According to DFT-r2SCAN, a Si dangling bond (backed by three O) with added Cl near the interface of SiO2 on Si0.5Ge0.5(001) strained to Si (3.2 Å into the amorphous SiO2 from interface 2) (remark: one site in one model; shallow levels aren't counted; a lower structure may be missing) has a charge state stable throughout the band gap of Si<sub>0.5</sub>Ge<sub>0.5</sub> of 0.00 e.

At the DFT-r2SCAN level, Ge on Si's site near the interface of pseudomorphic Si0.5Ge0.5 on Si(001) (0.7 Å into the Si from interface 1, at a site bonded to 1 Ge + 3 Si) (remark: one site in one model; shallow levels aren't counted) shows a charge state stable throughout the band gap of Si<sub>0.5</sub>Ge<sub>0.5</sub> of 0.00 e.